DFT results

Formula, Symmetry, Theory, Occupied S 3p band center relative to the valence band maximum [eV]
Rb2Pt3ZrS6, Fmmm, r²SCAN, -3.30